DFT results

[r2SCAN with HSE06 band edges] Cu2InGaS4 (I-4), Ga on In's site, in the growth that favours it most: formation energy with Fermi level at valence band top (charge 0) = 0.06 eV
[r2SCAN with HSE06 band edges] Li2PtH6 (lithium hexahydridoplatinate(IV)) (Fm-3m, No. 225), V_Pt center, atomic chemical potentials pinned by the products of host decomposition: formation energy with Fermi level at valence band top (charge +2) = -4.36 eV, formation energy with Fermi level at valence band top (charge +1) = -0.62 eV, formation energy with Fermi level at valence band top (charge 0) = 2.67 eV, formation energy with Fermi level at valence band top (charge -1) = 7.32 eV, formation energy with Fermi level at valence band top (charge -2) = 11.21 eV
[HSE06] Pb2PdBr6 (P21/c), (001) surface, ending in Br over Br and Pb, from the bulk band edges: electron affinity = 4.35 eV
[r2SCAN+rVV10] InPSe2S2 (C2), (10-1) surface, ending in half a plane of Se over S: calculated gap at face = 2.10 eV
[r2SCAN] Cu2Li2TeO6(110) surface (C2/m, No. 12), O-terminated, with Cu beneath: moment within spheres of topmost atoms (Cu) = 0.58 μB
[r2SCAN] La(CO3)F (P-62m), (10-10) surface, ending in O over C, from the bulk band edges: ionization energy = 6.21 eV
[r2SCAN] Li3FeN2 (lithium nitridoferrate(III)) (Ibam, No. 72), neutral V_Fe center, iron chemical potential at its upper limit (remark: ends as Li on Fe's site beside a vacancy of Li): defect formation energy = 2.46 eV
[r2SCAN] Sr2GeO4 (strontium orthogermanate) (P21/c, No. 14), (001) face, SrO-terminated, with O beneath: outer atoms move out from slab middle (O) = -0.32 Å, outer atoms move out from slab middle (Sr) = -0.19 Å